{"compound": "Al2B6N5P3", "space_group": "P3m1", "system": "+2% uniaxial deformation along [1-100]", "method": "GFN1-xTB (tight binding)", "E_strain [meV atom⁻¹]": 3.056, "σ (uniaxial, tension positive) [GPa]": 4.938}